Calculated properties

Within r²SCAN, Ir<sub>6</sub>NiFe<sub>2</sub> (space group P4<sub>2</sub>/mnm) is found to have an average partial charge on iron by Bader partitioning of 0.80 e, an average partial charge on nickel by Bader partitioning of 0.25 e and an average partial charge on iridium by Bader partitioning of -0.31 e.

Within r2SCAN+rVV10, RhBa<sub>2</sub>N (space group I-42d) is found to have an average partial charge on barium by Bader partitioning of 0.92 e, an average partial charge on rhodium by Bader partitioning of -0.53 e and an average partial charge on nitrogen by Bader partitioning of -1.31 e.

Within r2SCAN+rVV10, Tl2ThCl6 (space group P21/c) is found to have an average partial charge on thallium by Bader partitioning of 0.77 e, an average partial charge on thorium by Bader partitioning of 2.59 e and an average partial charge on chlorine by Bader partitioning of -0.69 e.

LaCa<sub>2</sub>SbO<sub>6</sub> (space group R-3) was studied in r²SCAN, where its average partial charge on calcium by Bader partitioning equals 1.60 e, its average partial charge on lanthanum by Bader partitioning equals 2.13 e, its average partial charge on antimony by Bader partitioning equals 3.04 e and its average partial charge on oxygen by Bader partitioning equals -1.39 e.